Calculated properties

Within DFT (r2SCAN), ScMnAsO [P4/nmm] (+1% biaxial strain in the (001) plane, other dimensions held) (remark: without LO-TO splitting) is found to have an ω<sub>max</sub>(Γ) of 498 cm-1.

Within r2SCAN+D3(BJ), HfS<sub>3</sub> [P2<sub>1</sub>/m, monoclinic] (uniaxial ε_[010] = +4.5%, ε<sub>⊥</sub> = 0) (remark: without LO-TO splitting) is found to have an ω<sub>max</sub>(Γ) of 536 cm-1. When unstrained HfS3 (P21/m) is measured, the highest zone-centre phonon is 524 cm⁻¹ (298 K, Ag mode, Raman).